crystal; symmetry; system; method; remark; result
aqueous conversion of [Ta(SO4)(OH)3(H2O)2] (distorted octahedral, singlet, ligand bound by 1 sulfuryl O) to [Ta(SO4)(OH)3(H2O)] (octahedral, singlet, ligand bound by 2 sulfuryl O); -; "balanced by liquid water; ligand, in any protonation state: sulfate"; r²SCAN-D4/SMD//B3LYP-D4 with no outer waters; not checked against measurements; ΔG⦵ at 25 °C 10.2 kJ mol⁻¹
hydrogen-free silicon oxycarbide glass with 9 atomic percent carbon (simulated as Si42C10O64); -; reaction Si-C + H2 → Si-H + H-C of one molecule with one Si-C bond, arithmetic mean across 3 typical bonds; r²SCAN on r²SCAN+rVV10 geometries; "barely checked against measurements; the glass is a bond-switching model; probably about 0.2 eV too low, to judge by coupled cluster on molecules"; "saddle-point energy (isolated molecule + pristine glass taken as zero) 3.17 eV; ETS − E(lowest state of the molecule beside the bond) 2.55 eV"
buckled-dimer p(2×2) phase of the clean (100) face of germanium; -; methylsilane adsorbed, cell footprint 1.28 nm², gas pressure set to 10 Pa; transition-state theory on HSE06-D3(BJ)//r²SCAN+rVV10; not checked against measurements; log10 of the equilibrium site occupancy (fraction of sites) by the intact molecule at 250 °C, neglecting reactions -5.6
YIr2Si2; I4/mmm; -; r2SCAN meta-GGA; not checked against measurements; "ħ²ω_p² (Drude, E ∥ a) 14.9 eV²; c-axis Drude plasma energy squared 30.4 eV²"